Calculated properties

formula; symmetry; theory; remark; result
GeInSbSe; P3m1; r2SCAN+D3(BJ); -; "ρ_calc 5.440 g/cm^3; average nearest-neighbor distance ⟨dNN⟩ 2.632 Å; length of lattice vector a 4.076 Å; ⟨d⟩ from the In site to its 4 NNs 2.642 Å"
PbWF6; Fm-3m; r2SCAN; -; "ρ_calc 4.857 g/cm^3; average nearest-neighbor distance ⟨dNN⟩ 2.024 Å; length of lattice vector a 8.839 Å; ⟨d⟩ from the Pb site to its 6 NNs 2.457 Å"
Mg2NH; R-3m, no. 166; r2SCAN; -; "ρ_calc 2.393 g/cm^3; average nearest-neighbor distance ⟨dNN⟩ 2.165 Å; length of lattice vector a 3.168 Å; cell parameter along the c axis 15.24 Å; ⟨d⟩ from the Mg site to its 6 NNs 2.236 Å"
Mn9CoPt2; P-3m1, no. 164; PBEsol; not the ground state; "ρ_calc 11.63 g/cm^3; average nearest-neighbor distance ⟨dNN⟩ 2.408 Å; length of lattice vector a 5.045 Å; cell parameter along the c axis 6.114 Å; average bond length from Co to its 12 closest atoms 2.470 Å; average bond length from Pt to its 12 closest atoms 2.538 Å"
SbB3P2As2; P3m1, no. 156; r2SCAN; -; "ρ_calc 4.791 g/cm^3; average nearest-neighbor distance ⟨dNN⟩ 2.079 Å; length of lattice vector a 3.234 Å; cell parameter along the c axis 14.01 Å; ⟨d⟩ from the Sb site to its 4 NNs 3.091 Å"
MoTeS4; P2/m, no. 10; r2SCAN+rVV10; -; "ρ_calc 4.299 g/cm^3; average nearest-neighbor distance ⟨dNN⟩ 2.487 Å; average bond length from Te to its 6 closest atoms 2.604 Å; average bond length from Mo to its 6 closest atoms 2.475 Å"
CaMnAs; P4/nmm; rVV10; -; "ρ_calc 4.875 g/cm^3; average nearest-neighbor distance ⟨dNN⟩ 2.658 Å; length of lattice vector a 3.961 Å; cell parameter along the c axis 7.380 Å; ⟨d⟩ from the Ca site to its 12 NNs 3.247 Å"
ordered ZnS0.5Se0.5; R3m, no. 160; r2SCAN; -; "ρ_calc 4.757 g/cm^3; average nearest-neighbor distance ⟨dNN⟩ 2.361 Å; length of lattice vector a 3.907 Å; cell parameter along the c axis 19.16 Å; smallest separation between any zinc atom and another atom 2.328 Å"
ordered MgS0.5Te0.5; R-3m, no. 166; r2SCAN; -; "ρ_calc 3.977 g/cm^3; average nearest-neighbor distance ⟨dNN⟩ 2.746 Å; length of lattice vector a 3.943 Å; cell parameter along the c axis 19.37 Å; ⟨d⟩ from the Mg site to its 6 NNs 2.794 Å"
Mg2Si2AsP3; C2, no. 5; r2SCAN; -; "ρ_calc 2.646 g/cm^3; average nearest-neighbor distance ⟨dNN⟩ 2.334 Å; length of lattice vector a 11.76 Å; b lattice parameter 5.743 Å; cell parameter along the c axis 5.782 Å; angle β between the conventional lattice vectors a and c 118.8 deg"
Pd5In7; I4mm, no. 107; r2SCAN; -; "ρ_calc 9.020 g/cm^3; average nearest-neighbor distance ⟨dNN⟩ 2.716 Å; length of lattice vector a 8.775 Å; cell parameter along the c axis 6.388 Å; average distance from the In site to its first coordination shell 2.876 Å"
Ti4Mo3Rh; Pmmm, no. 47; r2SCAN; -; "ρ_calc 7.859 g/cm^3; average nearest-neighbor distance ⟨dNN⟩ 2.694 Å; length of lattice vector a 3.105 Å; b lattice parameter 4.478 Å; cell parameter along the c axis 8.846 Å; ⟨d⟩ from the Rh site to its 8 NNs 2.702 Å"
CaAuO2; C2/m, no. 12; r2SCAN; -; "ρ_calc 7.910 g/cm^3; average nearest-neighbor distance ⟨dNN⟩ 2.138 Å; length of lattice vector a 6.852 Å; b lattice parameter 9.562 Å; cell parameter along the c axis 3.448 Å; angle β between the conventional lattice vectors a and c 90.14 deg"
Sc4InGaN6; C2/m, no. 12; r2SCAN; -; "ρ_calc 5.497 g/cm^3; average nearest-neighbor distance ⟨dNN⟩ 2.197 Å; length of lattice vector a 5.509 Å; b lattice parameter 9.466 Å; cell parameter along the c axis 5.505 Å; angle β between the conventional lattice vectors a and c 109.3 deg"
Sr2ZnSi; Amm2, no. 38; r2SCAN; -; "ρ_calc 3.753 g/cm^3; average nearest-neighbor distance ⟨dNN⟩ 2.910 Å; length of lattice vector a 4.333 Å; b lattice parameter 4.659 Å; cell parameter along the c axis 11.78 Å; ⟨d⟩ from the Zn site to its 2 NNs 2.534 Å"
Zn2Al2O5; Ima2; r2SCAN; -; "ρ_calc 4.987 g/cm^3; average nearest-neighbor distance ⟨dNN⟩ 1.838 Å; length of lattice vector a 13.24 Å; b lattice parameter 5.046 Å; cell parameter along the c axis 5.277 Å; ⟨d⟩ from the Zn site to its 7 NNs 2.313 Å"